{"compound": "Au7Ag3", "space_group": "P-1", "system": "neutral Ag-on-Au antisite (site 1 of 4), 30-atom cell, Ag-rich", "method": "HSE06", "remark": "doubtful: it includes the strain energy of another functional's geometry", "defect formation energy [eV]": -0.12}
{"compound": "monoclinic KHgS(001) surface", "space_group": "C2/m, monoclinic", "system": "slab thickness = 7.1 Å", "method": "PBEsol", "ionization energy [eV]": 3.09}
{"compound": "tetragonal AuAg2Sn2", "space_group": "I4mm, tetragonal", "method": "PBEsol", "volume [Å³/atom]": 20.5}
{"compound": "tetragonal MgHfZn2", "space_group": "P4/mmm, tetragonal", "method": "r2SCAN", "density of states within about 0.4 eV of the Fermi level [states/eV per atom]": 0.344}